DFT results

At the transition-state theory on PBE0-D3(BJ) level, the gas-phase reaction SiH2Me2 → SiHMe + CH4 (remark: not checked against measurements) shows a log10 of the high-pressure rate constant in s⁻¹ (200 °C) of -19.0, a log10 of the high-pressure rate constant in s⁻¹ (300 °C) of -13.2 and a log10 of the high-pressure rate constant in s⁻¹ (400 °C) of -9.1.
According to optB88-vdW//rev-vdW-DF2, the reaction cyclo[CH(O)CHCHCHCHCHCHCH]* → cyclo[CHCHCHCHCHCHCHCH]* + O* on Cu(111) (remark: not checked against measurements) has a reaction energy (each species adsorbed separately) of -0.63 eV.
According to r²SCAN+rVV10, a free-standing (011) film of 8 cation layers cut from monoclinic (P21/c) Hf0.5Zr0.5O2 (Hf and Zr in alternate planes, with 4 H2O taken up on each face per 38 Å² cell) (remark: not checked against measurements; some molecules are loosely bound and turn easily; sensitive to the arrangement of H; the k-mesh can miss a band edge) has an electron affinity (from the bulk band edge, face with the higher vacuum level) of 1.04 eV and an electron affinity (from the bulk band edge, face with the lower vacuum level) of 0.99 eV.
According to HSE06 on r²SCAN geometries, an O atom (bonded to 3 Ga; 2.87 Å from the defect) (the higher in coupling of 2 such) at an O vacancy (charge 0; the missing O was bonded to 2 In and 1 Ga; nearest metals Ga at 1.6 Å, In at 1.9 Å, In at 2.4 Å, Ga at 3.0 Å and Ga at 3.4 Å) in indium gallium oxide (amorphous, 1 In per 2 Ga) (remark: such values missed their lab check; a learned potential made the glass) has a quadrupole coupling C_Q of ¹⁷O of 6.54 MHz.
According to PBEsol on r²SCAN geometries, the I_2 stacking fault on (0001) in hexagonal cadmium metal (space group P6_3/mmc) (remark: not checked against measurements) has a fault energy of 71.8 mJ/m².
According to r²SCAN+rVV10, C_Se point defect in unsupported puckered 2D SnSe (remark: a lower bound, as the guest's own compounds aren't counted; not checked against measurements) has a formation energy when neutral (Sn-rich, with C from graphite) of 3.95 eV and a formation energy when neutral (Se-rich, with C from graphite) of 4.60 eV.
According to r²SCAN ΔSCF on r²SCAN+rVV10 geometries, an N atom (bonded to 2 C, and to Ru of the surface) of intact adsorbed imidazole on Ru(0001), with a quarter layer of O in hcp hollows (2×2) (coverage 0.99 per nm²) (remark: its lab check passed, but had no case like this) has a core-level N 1s binding energy (from the Fermi level, calibrated to one measured line) of 399.48 eV.
At the B3LYP-D4/C-PCM level, the first transition state in the aqueous oxidation of the Si-P bond of SiH2(OH)-PH2 (a cluster model of phosphorus-doped silicon) by HO2⁻ (3 further explicit waters, etchant at 1 mol/L, multistep oxidation; at this point: Si-O forms) shows a Si-P distance (bond to the leaving group) of 2.269 Å, a magnitude of the imaginary frequency of 62 cm-1, a Si-O distance (forming bond) of 2.508 Å and an angle between the forming bond and the bond to the leaving group of 78 degrees.
According to ωB97M-V//ωB97X-D3(BJ), the gas-phase ion-pair formation e⁻ + ZnMe(Me-amd) → Zn(Me-amd)⁺ + CH3⁻ + e⁻ (Me-amd: N,N'-dimethylacetamidinato) (remark: not checked against measurements) has a thermochemical threshold energy at 0 K of 9.67 eV.
According to r²SCAN-D4//ωB97X-D3(BJ), the gas-phase dissociation GeCl(OH)3 → GeCl(OH)2 + OH (remark: not checked against measurements) has a bond dissociation energy at 0 K of 4.12 eV.
At the HSE06-D3(BJ)//r²SCAN+rVV10 level, the reaction [C6H6N]* + Ru(EtCp)2 → EtCp* + [C6H6N]Ru(EtCp) (Ru(EtCp)2 = bis(ethylcyclopentadienyl)ruthenium) at a full inhibitor layer of aniline (bound by aniline + OH* → C6H6N* + H2O; 3.6 per nm²), less one molecule per cell, on wurtzite CoO(0001) with 5.7 bridging OH per nm² (a model of cobalt's native oxide) (1.40 nm² cell) (remark: not checked against measurements; from a constrained structure, not a true saddle) shows a transition-state energy (relative to the separated reactants) of 2.25 eV and an activation barrier (from the adsorbed state) of 3.36 eV.
At the PBEsol ΔSCF on r²SCAN+rVV10 geometries level, a C atom (in C3H5O2; bonded to 2 O and C) of reacted EtCOOH (split into C3H5O2 (on Ta) and H (on Ta)) on TaN(100) (cubic, clean, distorted) (adsorbate coverage of 0.65 per nm²) (remark: not checked against measurements; the thin slab distorts; the surface is metastable, as it has a lower form; the slab is probably too thin, so it may be 0.4 eV off; other products may be lower) shows a core-level C 1s binding-energy shift (relative to C bonded to 2 O and C in gaseous EtCOOH, after adding the adsorbate-free surface's work function) of -3.84 eV.
At the HSE06 on r²SCAN+rVV10 geometries level, indium-doped wurtzite Al0.75Sc0.25N (8.33% of cation sites) (0 GPa, Al32Sc12In4N48 quasirandom supercell, single configuration) (remark: this method missed its lab check) shows a theoretical band gap (counting any defect levels) of 4.43 eV.
According to scalar-relativistic MP2, the neon–magnesium neutral-atom pair in isolation (lowest state identified, spin-unrestricted SCF) (remark: unlike r2SCAN's) has a net number of unpaired spins (0.1 Å apart) of 4.
According to ωB97M-V//ωB97X-D3(BJ), gaseous Zn(OAc)2 (name: bis(acetato)zinc) has a O 2p share of the orbital emptied by vertical ionization of 91 %, a Zn 3d share of the orbital emptied by vertical ionization of 5 % and a root-mean-square radius of the orbital emptied by vertical ionization of 1.5 Å.
At the r²SCAN+rVV10 level, the etch step (*O)3SiF + HF(g) + H2O(g) → (*O)2SiF2 + *OH + H2O(g) (HF breaking the Si-O back bond, with H2O as the proton's relay; biaxially strained by +4%) on OH-terminated α-cristobalite SiO2(101) (4.9 single silanols/nm²) (1.76 nm² surface cell) shows a length of the new Si-F bond in the product of 1.58 Å and a length of the new O-H bond in the product of 0.96 Å.